- Ag3AuF12 [P-1, triclinic]: DFT (r2SCAN) C24 5.2 GPa, C25 -2.6 GPa, C26 -4.2 GPa, C34 11.8 GPa, C35 9.9 GPa, C36 1.6 GPa
- I8MnTl6 [P-31m, trigonal]: r²SCAN+U+rVV10 Mn spin moment magnitude (with SOC) 4.64 Bohr magnetons, total spin moment M_spin with spin–orbit coupling (SOC) 5.00 μB per formula unit
- FeIrNbNi [Pmmm, orthorhombic]: DFT (r2SCAN) magnetisation μ_0M 0.40 T, spin polarization at the Fermi level -66 %
- InMnO6Pa [P312, trigonal]: r²SCAN+U shortest Mn–O bond length 1.92 Å, shortest In–O bond length 2.14 Å, shortest Pa–O bond length 2.20 Å